DFT results

- β-Si₃N₄ (0001) with surface densities of 6.0 nm⁻² for NH₂ and 6.0 nm⁻² for NH, Mo atom (in F4H2MoN; bonded to 4 F and N, and to N of the surface) of the adsorbed product of the step N-MoF5* + NH3 → N-MoF4(NH2)* + HF (earlier: MoF6 binds at N-H and loses F as HF), adsorbed at a surface density of 0.67 × 10¹⁴ per cm²: PBEsol ΔSCF on r2SCAN+rVV10 geometries (remark: its lab check passed, but had no case like this; its calibration, in a metal, may not carry over; the product may have lower forms; less sure, as electrons probably drifted into a level that the hole pulls down; functionals disagree widely; less sure for a transition metal in a compound) EB(Mo 3d5/2) (adsorbate-free surface E_vac = 0, calibrated to one experimental line) 235.28 eV
- CH₃CH₂CHC* → CH₃CHCHC* + H* on W(110): r2SCAN+rVV10//rev-vdW-DF2 (remark: not checked against measurements) ΔE of reaction with adsorbates at infinite separation -0.70 eV